bare Rh(111), ordered monolayer of the phosphonic acid C12H24F3O3P (R-PO(OH)2 → RPO3H* + ½ H2, R = 12,12,12-trifluorododecyl), 4.02 molecules per nm², 1 per cell | rev-vdW-DF2 (remark: this kind of calculation missed its lab check) | monolayer thickness (top atom of the uncoated surface to top atom of the molecules, excluding H): 15.2 angstrom